GaAlO3 (Cm), +4.5% uniaxial strain along [100] | SevenNet-l3i5 (machine-learned potential) | cell volume per atom 10.5 Å³/atom
NbWS2Se2, two-dimensional crystal, +4.5% biaxial strain in its plane | DFT-PBE | mean density of states in a window of roughly ±0.2 eV centred on EF 0.449 states/eV per atom | E(ε) − E(0) 50.76 meV/atom | mean in-plane stress (σxx + σyy)/2 (negative in compression) 5.362 N/m
BN (P63/mmc) | DFT-PBEsol | electron band mass 0.55 mₑ
Pd2NiB3 (Cmcm), +2% uniaxial strain along [010] | DFT-PBE | mean density of states in a window of roughly ±0.4 eV centred on EF 0.311 states/eV per atom